DFT results

Compound; Space group; Method; Remark; E_mix (ref. BaCaNb₂O₆ and BaPbNb₂O₆, both P4/mmm) [meV atom⁻¹]
tetragonal Ba₂CaPbNb₄O₁₂; I4/mmm, no. 139; revTPSS; doubtful: it includes the strain energy of another functional's geometry; 0.521